Calculated properties

## Ga$_3$Al$_2$P$_3$Sb$_2$ [No. 44]
PBEsol results
harmonic average of the effective mass of holes over crystal directions: 0.257 mₑ
isotropic shear modulus μ (Hill approximation): 40.33 GPa
modulus of elasticity (Hill average): 101.4 GPa
Poisson's ratio (Hill): 0.257
Vickers hardness H$_V$ from an empirical formula: 6.090 GPa

## PbGeO4 [Pnc2]
r²SCAN results
remark: doubtful
harmonic average of the effective mass of holes over crystal directions: 2.270 mₑ

## Tl$_3$AgH$_4$ [No. 44]
EV93 results
remark: doubtful
harmonic average of the effective mass of holes over crystal directions: 0.470 mₑ

## Cu$_2$ZrSe$_3$ [No. 11]
mBEEF results
remark: doubtful
harmonic average of the effective mass of holes over crystal directions: 0.799 mₑ

## Cd$_2$PbGeP$_4$ [No. 82]
MS-PBEl results
harmonic average of the effective mass of holes over crystal directions: 0.093 mₑ
ΔH$_{mix}$ relative to CdGeP$_2$ (I$\bar{4}$2d) and CdPbP$_2$ (I$\bar{4}$2d): 6.479 meV atom⁻¹

## Ba$_2$SrIn$_3$Sn$_3$H$_3$ [No. 146]
PBEsol results
harmonic average of the effective mass of holes over crystal directions: 0.083 mₑ
ΔH$_{mix}$ relative to BaInSnH (P3m1) and SrInSnH (P3m1): 0.178 meV atom⁻¹

## Ba2Cu2TeSe2 [P-1]
PBEsol results
remark: doubtful: it relaxed to a cell whose proportions differ from the given one's by over 8%
harmonic average of the effective mass of holes over crystal directions: 0.368 mₑ

## Cd4HgS4Te [Cm]
r²SCAN results
remark: doubtful
harmonic average of the effective mass of holes over crystal directions: 0.514 mₑ